- InPd₇ (space group I4/mmm), uniaxial strain ε = +3% along [100]: r2SCAN meta-GGA electronic density of states near the Fermi level (within about 0.2 eV) 1.154 states/eV per atom, strain energy per atom 2.447 meV atom⁻¹, σ_uniaxial (tensile > 0) 1.860 GPa
- TiCoSi (space group P4/nmm): HSE06 hybrid DFT electronic density of states near the Fermi level (within about 0.2 eV) 0.576 states/eV per atom, VRH shear modulus G 105.5 GPa, VRH Young's modulus 267.6 GPa, elastic modulus C11 284.4 GPa, elastic modulus C12 174.9 GPa, elastic modulus C13 108.8 GPa
- TiSc₂N₂ (space group R3̄m), lattice parameters set to Sc₂ZrN₂ values: GGA-PBEsol electronic density of states near the Fermi level (within about 0.2 eV) 0.514 states/eV per atom, direction-averaged Drude plasma frequency 2.602 eV, ω_p (basal plane) 3.006 eV, intraband plasma energy for polarisation parallel to the c axis 1.496 eV, product of resistivity and electron mean free path, averaged over directions 24.36 10⁻¹⁶ Ω m², product of resistivity and electron mean free path in the ab plane 17.84 10⁻¹⁶ Ω m²
- WVZr (space group P4/nmm), lattice parameters set to TiVW values: BLYP electronic density of states near the Fermi level (within about 0.2 eV) 1.125 states/eV per atom
- Ni₇Mn (space group Fm3̄m), biaxially strained by -0.75% in the (001) plane: GGA-PBEsol electronic density of states near the Fermi level (within about 0.2 eV) 1.247 states/eV per atom, DOS spin polarization near E_F -54.19 %, largest local spin magnetic moment μ_spin 3.141 Bohr magnetons, strain energy per atom 1.118 meV atom⁻¹, avg. in-plane stress (+ = tension) -2.211 GPa
- SnVZr (space group P4/nmm), lattice parameters set to ZrTiSn values: GGA-PBEsol electronic density of states near the Fermi level (within about 0.2 eV) 0.615 states/eV per atom, direction-averaged Drude plasma frequency 3.065 eV, ω_p (basal plane) 3.446 eV, intraband plasma energy for polarisation parallel to the c axis 2.104 eV, product of resistivity and electron mean free path, averaged over directions 19.33 10⁻¹⁶ Ω m², product of resistivity and electron mean free path in the ab plane 15.56 10⁻¹⁶ Ω m²
- Heusler MnCo2Ti (space group Fm-3m), on the lattice of MnCo2Sn: PBEsol+SOC electronic density of states near the Fermi level (within about 0.2 eV) 0.512 states/eV per atom, largest local spin magnetic moment μ_spin 3.195 Bohr magnetons, maximum absolute m_orb over all atomic sites 0.048 Bohr magnetons
- Al₂AgZn (space group P4/mmm): r2SCAN meta-GGA electronic density of states near the Fermi level (within about 0.2 eV) 0.312 states/eV per atom, direction-averaged Drude plasma frequency 9.854 eV, ω_p (basal plane) 10.29 eV, intraband plasma energy for polarisation parallel to the c axis 8.929 eV, product of resistivity and electron mean free path, averaged over directions 6.944 10⁻¹⁶ Ω m², product of resistivity and electron mean free path in the ab plane 6.389 10⁻¹⁶ Ω m²